DFT results

1. low-density a-InGaZnO$_4$ model with ρ = 5.53 g·cm⁻³, In atom (neighbours O at 2.06, 2.09, 2.30, 2.35 and 2.38 Å; H at 1.92 Å; nearest metal Zn at 3.14 Å; 1.92 Å from the defect) at an O vacancy holding two H (charge +2; as one H on metal and a hydroxyl; the missing O was bonded to 2 In and 1 Zn; nearest metals In at 2.1 Å, In at 2.1 Å, Zn at 2.6 Å, Zn at 3.6 Å and Zn at 3.6 Å): HSE06 on r2SCAN geometries (remark: such values missed their lab check, which had only other elements; a learned potential made the glass; the sign means little, as η is near 1) quadrupole coupling C_Q of ¹¹⁵In 253 MHz, field-gradient asymmetry η 0.97
2. V_O defect in the interface region of a-Al$_2$O$_3$ on a-In$_3$GaZn$_2$O$_8$, 0.4 Å into the amorphous In3GaZn2O8 from interface 1, total charge 0, reaction: the O vacancy + H2 → 2 H on its cations: r2SCAN + harmonic transition-state theory (remark: one path at one site in one model; only H's modes are counted; no tunnelling; not checked against measurements) kinetic isotope effect on the forward rate, hydrogen over deuterium (at 125 °C) 4.2, kinetic isotope effect on the forward rate, hydrogen over deuterium (at 400 °C) 2.8, kinetic isotope effect on the reverse rate, hydrogen over deuterium (at 125 °C) 2.6, kinetic isotope effect on the reverse rate, hydrogen over deuterium (at 400 °C) 1.9
3. dried amorphous SiO2, with strained, exposed Si and 1.4 free OH per nm², Ru atom (bonded to H and 10 C) of intact adsorbed (2,4-dimethylpentadienyl)(ethylcyclopentadienyl)ruthenium, coverage 0.69 per nm²: r2SCAN+rVV10 (remark: one small patch, and a learned potential made the glass; the surface is metastable, as it has a lower form) bond length Ru-H 1.91 Å, shortest bond length Ru-C 2.15 Å, longest bond length Ru-C 2.32 Å, height above the adsorbate-free surface's top heavy atom 2.4 Å
4. Si vacancy near the SiO$_2$/Si$_{0.75}$Ge$_{0.25}$(001) interface (Si$_{0.75}$Ge$_{0.25}$ strained to Si), 4.8 Å into the Si0.75Ge0.25 from interface 2, at a site bonded to 1 Ge + 3 Si: r2SCAN (remark: one site in one model; a nearby site is lower; a lower state of another sort isn't counted; includes a wider rearrangement of the stack; the same calculation in HSE06 missed its lab check) effective correlation energy U (charge -1) 0.39 eV, effective correlation energy U (charge -2) 0.43 eV
5. clean (100) surface of TiN, reaction [C6H5S]* + Ru(EtCp)2 → EtCp* + [C6H5S]Ru(EtCp) (Ru(EtCp)2 = bis(ethylcyclopentadienyl)ruthenium) at a full inhibitor layer of benzenethiol (bound by PhSH → C6H5S* + ½ H2; 2.8 per nm²), less one molecule per cell,, 1.78 nm² cell: r2SCAN+rVV10 (remark: not checked against measurements) reaction energy (from the separated reactants to the separated products) 3.06 eV
6. CrB-type TaB, averaged over orientations, single crystal with fully diffuse surfaces: r2SCAN + a Boltzmann size-effect model (remark: not checked against measurements; its bulk resistivity comes from a calculation that missed its lab check) square-wire resistivity at 295 K (5 nm wide) 38.8 μΩ cm, square-wire resistivity at 295 K (10 nm wide) 24.0 μΩ cm, square-wire resistivity at 295 K (20 nm wide) 16.4 μΩ cm, square-wire resistivity at 295 K (50 nm wide) 11.9 μΩ cm
7. reaction Ti(CH3CH(CH3)O)(CH3C(CH3)O)* → Ti(CH3CH(CH3)O)* + CH3C(CH3)O* on Al-terminated Al3Ti(110): harmonic transition-state theory on RPBE//rev-vdW-DF2 (remark: the program warned about an electronic state; the saddle has no imaginary mode on a rigid slab) log10 of the forward rate constant in s⁻¹ (200 °C) -0.8, log10 of the forward rate constant in s⁻¹ (300 °C) 1.6, log10 of the forward rate constant in s⁻¹ (400 °C) 3.3
8. reaction Mo(N(CH3)2)4* → Mo(CH3NCH2)(N(CH3)2)3* + H* on Si-terminated tetragonal MoSi2(112): harmonic transition-state theory on RPBE//rev-vdW-DF2 (remark: the reactant is unbound in this method, so this means little) log10 of the forward rate constant in s⁻¹ (200 °C) 1.1, log10 of the forward rate constant in s⁻¹ (300 °C) 3.1, log10 of the forward rate constant in s⁻¹ (400 °C) 4.6
9. amorphous In-Zn mixed oxide with a molar In-to-Zn ratio of 1:1, Zn atom (bonded to 4 O at 1.88 to 2.06 Å), defect-free, quenched sample 4: HSE06 on r2SCAN geometries (remark: such values missed their lab check; a learned potential made the glass) quadrupole coupling C_Q of ⁶⁷Zn -32.5 MHz
10. hydrogenated amorphous silicon carbonitride (a-SiCN:H, 39 at.% H, Si$_{36}$N$_{22}$C$_{28}$H$_{54}$ cell), reaction Si-CH3 + NH3 → Si-NH2 + CH4 of one molecule with one Si-CH3 bond, at one 1.87 Å bond picked as typical, with the attacked Si bonded to 1 N and 3 C, and the leaving C to 3 H and 1 Si at angles of 105°, 113° and 116° to the bond, at the transition state: r2SCAN+rVV10 (remark: the glass is a bond-switching model) imaginary wavenumber with the rest of the glass held still 690 cm-1, distance from the attacked Si to the leaving C 2.58 Å, distance from the attacked Si to the molecule's N 1.83 Å, distance from the molecule's N to the transferred H 1.10 Å, distance from the leaving C to the transferred H 1.69 Å
11. Si(100)-(2×1), with one Cl on each dimer atom, reaction MoO2Cl2 → MoOCl* + O* + Cl* (in which further bonds part too, opening one of the surface's Si-Si bonds, with one of its O inserted into a bond of the surface), 1.18 nm² cell, gas at 10 Pa: transition-state theory on optB88-vdW//r2SCAN+rVV10 (remark: r2SCAN+rVV10 missed its lab check on sticking probabilities; a lower path may exist; a structure isn't fully relaxed; its electronic state is in doubt; other bonds change too; the saddle may be that of another motion; with estimated vibrations) log10 of the rate constant of the reaction from the adsorbed state in s⁻¹ (250 °C) -4.6
12. beta-Ga$_2$O$_3$, Ga vacancy, tetrahedral Ga site, charge -3, no free-carrier scattering, 1e20 defects/cm³: PBEsol (partly with r2SCAN force constants) + T-matrix and Boltzmann transport (remark: the same calculation in r2SCAN missed its lab check on dopants that give free carriers; the defect's scattering is probably a little low; the change in the bonds probably reaches beyond the atoms calculated; a lower structure may have been missed; this charge state may not be the stable one) mean phonon-defect scattering rate (1.5 THz) 8.3 ns⁻¹, mean phonon-defect scattering rate (2 THz) 31 ns⁻¹, mean phonon-defect scattering rate (3 THz) 130 ns⁻¹, mean phonon-defect scattering rate (4 THz) 140 ns⁻¹, mean phonon-defect scattering rate (6 THz) 130 ns⁻¹
13. amorphous In-Zn mixed oxide with a molar In-to-Zn ratio of 1:3, O atom (bonded to 1 In and 3 Zn; 3.47 Å from the defect) at an O vacancy (charge 0; the missing O was bonded to 1 In and 3 Zn; nearest metals Zn at 1.7 Å, Zn at 1.8 Å, In at 2.0 Å, Zn at 2.4 Å and In at 3.3 Å): LAK on r2SCAN geometries (remark: such values missed their lab check; a learned potential made the glass) quadrupole coupling C_Q of ¹⁷O -1.41 MHz
14. CH$_2$N_ads → CH$_2$_ads + N_ads on silicon-terminated TaSi$_2$(10$\bar{1}$2): harmonic transition-state theory on rev-vdW-DF2 (remark: this method missed its lab check on barriers; the surface itself rearranges) log10 of the forward rate constant in s⁻¹ (200 °C) 4.1, log10 of the forward rate constant in s⁻¹ (300 °C) 5.6, log10 of the forward rate constant in s⁻¹ (400 °C) 6.8, log10 of the backward rate constant in s⁻¹ (300 °C, per site at unit coverages) 0.5
15. HfSiO$_4$ in I4$_1$/amd, Si monovacancy (VSi), net spin 2 μB at charge 0 and 1 μB at charge -1: r2SCAN (remark: the same atoms are lower as another defect; such energies were too low in their lab check) vertical emission energy if radiative (electron capture at charge 0) 2.85 eV, vertical photoionization energy (electron release from charge -1) 5.47 eV, vertical emission energy if radiative (hole capture at charge -1) 0.52 eV, vertical photoionization energy (hole release from charge 0) 3.14 eV
16. YRhIn in P-62m, r2SCAN structure: r2SCAN product ρλ of resistivity and mean free path (constant mean free path, along a) 24.8 ×10⁻¹⁶ Ω m², product ρλ of resistivity and mean free path (constant mean free path, along c) 12.3 ×10⁻¹⁶ Ω m², product ρλ of resistivity and mean free path (constant mean free path, from the conductivity's mean over directions) 18.5 ×10⁻¹⁶ Ω m²
17. H$_2$Se on the bare cobalt (0001) surface, coverage 1.19 per nm², intact: r2SCAN+rVV10 (remark: a lower site may have been missed; at best metastable, as a reacted form is lower in r2SCAN+rVV10) shortest bond from adsorbate Se to surface Co 2.39 Å, largest change in Se-H bond length on adsorption 0.027 Å
18. amorphous In-Ga-Zn oxide (In:Ga:Zn = 2:2:1), O atom (bonded to 3 In and 1 Ga at 1.89 to 2.32 Å), defect-free, quenched sample 7: LAK on r2SCAN geometries (remark: such values missed their lab check; a learned potential made the glass) quadrupole coupling C_Q of ¹⁷O -2.75 MHz
19. H3PO4-assisted Si(OH)3-NHSi(OH)3 + H2O reaction (aqueous Si–N cleavage, silicon nitride cluster model), 3 further explicit waters, etchant at 1 mol/L, associative path: r2SCAN-D4/SMD//B3LYP-D4 (remark: this method missed its lab check; a structure keeps a stray imaginary mode) Gibbs energy of the second transition state relative to the separated reactants (Si-N breaks and H transfer, 25 °C) 25.9 kJ/mol
20. F-covered NiAl(110) (1.1 F/nm² on the terrace), etch step *AlF2 + *F → AlF3(g) (the Al is an adatom, and takes F from the terrace), 0.92 nm² cell: rev-vdW-DF2//r2SCAN+rVV10 (remark: not checked against measurements) desorption energy of the gaseous product 1.31 eV, desorption energy of the gaseous product (from its lowest adsorbed form found) 1.85 eV
21. amorphous Si$_3$N$_4$ with 4.3 NH$_2$ and 4.3 NH per 100 Å² of surface, reaction Mo(cht)(CO)3 → Mo(cht)(CO)2* + CO (Mo(cht)(CO)3 = tricarbonyl(cycloheptatriene)molybdenum) at a full inhibitor layer of acetylacetone (enol) (bound by Hacac + NH2* → C5H7O2* + NH3; 3.4 per nm²), less one molecule per cell,, 1.16 nm² cell, gas at 10 Pa: transition-state theory on ωB97M-V//r2SCAN+rVV10 (remark: not checked against measurements; from a constrained structure, not a true saddle; its edge-sharing tetrahedra may be unusually reactive; one patch of a glass that a learned potential made; the slab has a lower form; with estimated vibrations) log10 of the rate constant of the reaction from the adsorbed state in s⁻¹ (250 °C) -14.6
22. Au substituting for Ti in amorphous TiN, mean over sites: RPBE on r2SCAN geometries (remark: not checked against measurements; a learned potential made the glass; some hops differ from the host atom's; some hops don't start from their lowest state; sites were chosen for an easy hop of the host's atom) binding energy to a neighbouring Ti vacancy (positive if they attract) -0.17 eV
23. interstitial hydrogen in an amorphous HfO$_2$ stack between TaN(001) electrodes, 2.1 Å from the electrode's outer plane at interface 1, 8.0×10¹³ per cm²: r2SCAN (remark: one site in one model; another form of the defect shifts it differently; only its sign was checked against measurements) shift of the electron barrier (positive if the effective work function rises) 0.11 eV
24. Au4 cluster on Cu(100), lowest form found, unreacted with the surface: PBEsol (remark: the same calculation in r2SCAN+rVV10 missed its lab check; a larger cell may hold a lower, longer shape) binding energy per atom against isolated adatoms (positive if bound) 0.13 eV, energy to detach one atom as an isolated adatom 0.08 eV, energy per atom relative to the bulk metal -0.05 eV, binding energy per atom against free atoms (positive if bound) 3.78 eV, energy to split into adsorbed clusters of 2 and 2 atoms 0.17 eV
25. Si vacancy on the Si-terminated C40-NbSi$_2$(10$\bar{1}$0) surface, top atoms shifted to the lowest form found in the cut's own cell: r2SCAN (remark: not checked against measurements) Vineyard attempt frequency (across [010]) 100 THz, magnitude of the saddle's imaginary frequency (across [010]) 4.2 THz
26. isolated system of one neutral bromine atom and one neutral ruthenium atom, lowest electronic state found, relative to the separate atoms: scalar-relativistic CCSD(T) (remark: not checked against measurements) interaction energy (1.6 Å apart) 9.020 eV, interaction energy (1.8 Å apart) 1.180 eV, interaction energy (2 Å apart) -1.962 eV, interaction energy (2.2 Å apart) -3.020 eV
27. FeOCl⁺ + Cl dissociation channel of the isolated, rearranged FeOCl$_2$⁺ ion: ωB97M-V//ωB97X-D3(BJ) (remark: not checked against measurements; unsure, as CCSD(T) disagrees) dissociation energy at 0 K 2.75 eV
28. free-standing defect-free H-phase MoS$_2$ monolayer with one Li adatom, at 2% biaxial tensile strain: HSE06+rVV10 on r2SCAN+rVV10 geometries (remark: the same calculation in r2SCAN+rVV10 missed its lab check; the saddle is unconfirmed) energy relative to the free atom (at the transition state for passing through) 1.21 eV
29. amorphous phase of In-Ga-Zn-O with 1:1:2 cation stoichiometry, Ga atom (bonded to 4 O; 3.93 Å from the defect) at an O vacancy holding one H (charge -1; as H on metal; the missing O was bonded to 1 In and 2 Zn; nearest metals Zn at 1.9 Å, Zn at 2.3 Å, Zn at 2.9 Å, In at 2.9 Å and Zn at 3.3 Å): r2SCAN (remark: such values missed their lab check; a learned potential made the glass; it may ionize in a larger cell; metals trap two of the electrons, and in HSE06 such forms are almost never as stable as charge +1; includes a lasting rearrangement of the glass) quadrupole coupling C_Q of ⁷¹Ga 17.7 MHz, field-gradient asymmetry η 0.87
30. Ba-doped polar orthorhombic ZrO$_2$ (Pca2₁) with Ba on 3.12% of cation sites and charge-compensating vacancies on 1.56% of O sites, (001) film at -2% biaxial strain, one quasi-random Zr31BaO63 cell, single domain, axis 1 the long one and 3 along the polarization as counted from fluorite: LDA (remark: not checked against measurements) elastic constant C44 87 GPa, elastic constant C55 94 GPa, elastic constant C66 131 GPa
31. the gas-phase ion-pair formation e⁻ + GaH(OH) → Ga(OH)⁺ + H⁻ + e⁻: PBE0-D3(BJ)//ωB97X-D3(BJ) (remark: not checked against measurements) thermochemical threshold energy at 0 K 9.97 eV
32. amorphous phase of In-Ga-Zn-O with 3:1:1 cation stoichiometry, O atom (bonded to 1 In and 2 Ga; 3.19 Å from the defect) at an O vacancy holding one H (charge -1; as H on metal; the missing O was bonded to 3 In and 1 Ga; nearest metals Ga at 1.7 Å, In at 2.4 Å, In at 2.6 Å, In at 2.9 Å and In at 3.4 Å): HSE06 on r2SCAN geometries (remark: such values missed their lab check; a learned potential made the glass; it may ionize in a larger cell; metals trap two of the electrons, and in HSE06 such forms are almost never as stable as charge +1; includes a lasting rearrangement of the glass) quadrupole coupling C_Q of ¹⁷O 5.23 MHz